| Crystal | Symmetry | System | Functional | Remark | Result |
|---|---|---|---|---|---|
| Lu4In4AlGaN10 | Pm | - | PET-MAD-S 1.6 (machine-learned potential) | - | shear modulus (Hill average) 95.75 GPa; Young's modulus (Hill average) 246.8 GPa; Poisson's ratio (Hill average) 0.289; longitudinal speed of sound in a polycrystal 5.784 km/s; transverse speed of sound in a polycrystal 3.152 km/s; elastic Debye temperature 456.9 K |
| cubic ScN | F$\bar{4}$3m, cubic | in the InN lattice | GGA-PBEsol | - | shear modulus (Hill average) 48.01 GPa; Young's modulus (Hill average) 124.8 GPa; elastic constant C11 142.3 GPa; elastic constant C12 84.42 GPa; elastic constant C44 67.41 GPa |
| Hf2TaNbC4 | C2/m | - | PET-OMat-S (machine-learned potential) | - | shear modulus (Hill average) 183.8 GPa; Young's modulus (Hill average) 447.1 GPa; Poisson's ratio (Hill average) 0.216; longitudinal speed of sound in a polycrystal 6.538 km/s; transverse speed of sound in a polycrystal 3.934 km/s; elastic Debye temperature 567.9 K |
| Li3Ag | P63/mmc | - | SevenNet-l3i5 (machine-learned potential) | - | shear modulus (Hill average) 8.44 GPa; Young's modulus (Hill average) 22.84 GPa; elastic constant C11 35.41 GPa; elastic constant C12 25.01 GPa; elastic constant C13 15.97 GPa; elastic constant C33 47.03 GPa |
| cubic ordered AuIn$_{1.25}$Ga$_{0.75}$ | P$\bar{4}$3m, cubic | - | MACE-MPA-0 (machine-learned potential) | - | shear modulus (Hill average) 14.06 GPa; Young's modulus (Hill average) 38.97 GPa; elastic constant C11 73.81 GPa; elastic constant C12 48.55 GPa; elastic constant C44 15.10 GPa; Poisson's ratio (Hill average) 0.386 |
| CsCl-type HgLi | Pm$\bar{3}$m, cubic | - | PET-MAD-S 1.6 (machine-learned potential) | - | shear modulus (Hill average) 12.76 GPa; Young's modulus (Hill average) 34.22 GPa; elastic constant C11 42.47 GPa; elastic constant C12 32.68 GPa; elastic constant C44 23.69 GPa; Poisson's ratio (Hill average) 0.341 |
| tetragonal Au$_5$Ni$_3$ | P4mm, tetragonal | - | EAM (force field) | - | shear modulus (Hill average) 31.00 GPa; Young's modulus (Hill average) 86.99 GPa; elastic constant C11 193.4 GPa; elastic constant C12 120.3 GPa; elastic constant C13 143.4 GPa; elastic constant C33 152.8 GPa |
| trigonal Ga$_3$PAs$_2$ | P3m1, trigonal | - | GFN1-xTB (tight binding) | - | shear modulus (Hill average) 31.93 GPa; Young's modulus (Hill average) 81.52 GPa; elastic constant C11 108.8 GPa; elastic constant C12 40.62 GPa; elastic constant C13 33.37 GPa; elastic constant C33 114.9 GPa |
| hexagonal VZrN$_2$ | P$\bar{6}$m2, hexagonal | - | MACE-MPA-0 (machine-learned potential) | - | shear modulus (Hill average) 116.5 GPa; Young's modulus (Hill average) 296.0 GPa; elastic constant C11 376.2 GPa; elastic constant C12 118.1 GPa; elastic constant C13 126.3 GPa; elastic constant C33 447.5 GPa |
| orthorhombic ZrHfO$_3$Se | Pmm2, orthorhombic | - | GGA-PBEsol | - | shear modulus (Hill average) 30.49 GPa; Young's modulus (Hill average) 79.53 GPa; Poisson's ratio (Hill average) 0.304; longitudinal speed of sound in a polycrystal 3.919 km/s; transverse speed of sound in a polycrystal 2.080 km/s |
| Zn5S4Te | R3m | - | Stillinger-Weber (force field) | - | shear modulus (Hill average) 34.93 GPa; Young's modulus (Hill average) 94.43 GPa; elastic constant C11 185.8 GPa; elastic constant C12 93.62 GPa; elastic constant C13 72.23 GPa; elastic constant C33 130.8 GPa |
| rhombohedral ordered SnS$_{1.75}$Se$_{0.25}$ | R3m, rhombohedral | - | GGA-PBE | - | shear modulus (Hill average) 23.98 GPa; Young's modulus (Hill average) 59.12 GPa; elastic constant C11 72.11 GPa; elastic constant C12 20.48 GPa; elastic constant C13 16.80 GPa |
| hexagonal Sn$_2$Fe$_3$Cr$_3$ | P$\bar{6}$m2, hexagonal | - | PET-OMat-S (machine-learned potential) | - | shear modulus (Hill average) 59.15 GPa; Young's modulus (Hill average) 152.3 GPa; elastic constant C11 183.4 GPa; elastic constant C12 94.45 GPa; elastic constant C13 66.90 GPa; elastic constant C33 254.4 GPa |
| tetragonal Al$_6$GaSb$_7$ | I$\bar{4}$m2, tetragonal | - | PET-OMat-S (machine-learned potential) | - | shear modulus (Hill average) 28.32 GPa; Young's modulus (Hill average) 71.17 GPa; elastic constant C11 91.55 GPa; elastic constant C12 19.06 GPa; elastic constant C13 35.72 GPa; elastic constant C33 74.56 GPa |
| LiPSe2 | Cc | - | GGA-PBE | - | shear modulus (Hill average) 13.53 GPa; Young's modulus (Hill average) 32.94 GPa; Poisson's ratio (Hill average) 0.217; longitudinal speed of sound in a polycrystal 3.186 km/s; transverse speed of sound in a polycrystal 1.914 km/s |
| orthorhombic PdFeB$_2$ | Pmc2$_1$, orthorhombic | - | SevenNet-l3i5 (machine-learned potential) | doubtful: it relaxed to a cell whose proportions differ from the given one's by over 8% | shear modulus (Hill average) 36.66 GPa; Young's modulus (Hill average) 104.1 GPa; Poisson's ratio (Hill average) 0.420; longitudinal speed of sound in a polycrystal 5.813 km/s; transverse speed of sound in a polycrystal 2.158 km/s; elastic Debye temperature 342.0 K |
| trigonal MoCrN$_2$ | P$\bar{3}$m1, trigonal | - | MACE-MPA-0 (machine-learned potential) | - | shear modulus (Hill average) 191.5 GPa; Young's modulus (Hill average) 497.2 GPa; elastic constant C11 628.1 GPa; elastic constant C12 268.4 GPa; elastic constant C13 291.6 GPa; elastic constant C33 755.3 GPa |
| orthorhombic In$_3$NPAs | Imm2, orthorhombic | - | PBEsol+D3(BJ) | - | shear modulus (Hill average) 29.76 GPa; Young's modulus (Hill average) 79.55 GPa; Poisson's ratio (Hill average) 0.336; Vickers hardness (empirical estimate) 4.495 GPa; longitudinal speed of sound in a polycrystal 4.577 km/s; transverse speed of sound in a polycrystal 2.273 km/s |
| cubic Lu$_3$LaS$_4$ | Pm$\bar{3}$m, cubic | - | SevenNet-0 (machine-learned potential) | - | shear modulus (Hill average) 29.19 GPa; Young's modulus (Hill average) 79.74 GPa; elastic constant C11 203.9 GPa; elastic constant C12 46.46 GPa; elastic constant C44 12.78 GPa; Poisson's ratio (Hill average) 0.366 |
| trigonal ordered Si$_{0.5}$Ge$_{0.5}$ | P3m1, trigonal | - | GFN1-xTB (tight binding) | - | shear modulus (Hill average) 37.18 GPa; Young's modulus (Hill average) 95.92 GPa; elastic constant C11 131.4 GPa; elastic constant C12 54.22 GPa; elastic constant C13 43.06 GPa |
| trigonal AlGaInSb$_3$ | P3m1, trigonal | - | GGA-PBE | - | shear modulus (Hill average) 24.21 GPa; Young's modulus (Hill average) 61.08 GPa; elastic constant C11 78.32 GPa; elastic constant C12 27.30 GPa; elastic constant C13 22.04 GPa; elastic constant C33 85.06 GPa |
| Li2SeO3 | Cc | - | MACE-MPA-0 (machine-learned potential) | - | shear modulus (Hill average) 27.47 GPa; Young's modulus (Hill average) 69.85 GPa; Poisson's ratio (Hill average) 0.271; longitudinal speed of sound in a polycrystal 5.216 km/s; transverse speed of sound in a polycrystal 2.922 km/s; elastic Debye temperature 421.6 K |
| Zr2NbV2Re | C2/m | - | PET-MAD-S 1.6 (machine-learned potential) | - | shear modulus (Hill average) 56.81 GPa; Young's modulus (Hill average) 149.9 GPa |
| tetragonal ZrOS | P$\bar{4}$m2, tetragonal | - | MACE-MPA-0 (machine-learned potential) | doubtful: the cell is unstable against strain in DFT | shear modulus (Hill average) 13.27 GPa; Young's modulus (Hill average) 36.32 GPa; elastic constant C11 96.27 GPa; elastic constant C12 54.75 GPa; elastic constant C13 27.40 GPa; elastic constant C33 46.71 GPa |